## Janus SSeSn (No. 156)
PBE+D3(BJ) results
crystallographic density Dx: 5.291 g/cm³
mean nearest-neighbor separation: 2.643 Å
cell parameter a: 3.753 Å
lattice parameter c: 5.910 Å
mean bond length between the Sn site and its 6 nearest neighbours: 2.657 Å

## ScSbSe2Te (R3m)
PBE+D3(BJ) results
C13: 19.14 GPa
C33: 52.72 GPa
C44: 19.94 GPa
VRH Poisson's ratio: 0.252

## CuGe2 (No. 140), starting from the I4/mcm structure
PBE results
remark: doubtful: it includes the strain energy of another functional's geometry
formation enthalpy: 0.17 eV atom⁻¹

## BInSb2 (No. 160)
optB88-vdW results
theoretical electronic band gap: 0.00 eV

## AsGePd (No. 216)
r2SCAN results
average volume per atom: 18.6 Å³/atom

## HfO4Zr (No. 50)
PBEsol results
theoretical electronic band gap: 4.23 eV

## Ga2O3 (No. 148)
PBEsol results
relative total energy (C2/m phase taken as zero): 72.23 meV per atom

## B2C2InNa (No. 164), pressure: 3 GPa
PBEsol results
volume change: -2.541 %

## MgO (F-43m)
PBEsol results
direction-averaged optical dielectric constant: 3.058
lab value: MgO (rocksalt, Fm-3m): electronic permittivity = 2.94

## Cl6CsRbS (No. 131)
LAK results
theoretical electronic band gap: 2.35 eV

## InSe, atomically thin sheet, ΔL/L0 = +2.4% along the in-plane direction orthogonal to a shortest lattice vector, other dimensions clamped
PBEsol results
remark: doubtful
mh* (harmonic average over directions): 3.124 m₀

## Si3CGe2 (P3m1), -4.5% biaxial strain in the (0001) plane
GFN1-xTB (tight binding) results
N(E) within ~0.2 eV of EF: 0.182 states/eV per atom
strain energy: 42.26 meV per atom
average in-plane stress (tensile positive): -8.239 GPa

## Li2SrTa2O7 (I4/mmm), +1.5% uniaxial strain along [001]
PET-OMAD-S+D3(BJ) (machine-learned potential) results
strain energy: 0.615 meV per atom
uniaxial stress σ (positive in tension): 1.149 GPa

## Ir2O6PbSr (No. 187)
PBEsol results
formation enthalpy: -1.20 eV atom⁻¹

## AgZr (No. 123)
optB88-vdW results
N(E) within ~0.2 eV of EF: 0.940 states/eV per atom
⟨vF⟩: 5.332 10⁵ m/s

## HfZrC2 (P4/mmm), -2.4% uniaxial strain along [001]
PET-MAD-S 1.6 (machine-learned potential) results
lowest optical-branch frequency at the BZ center (negative for an imaginary mode): 169.9 1/cm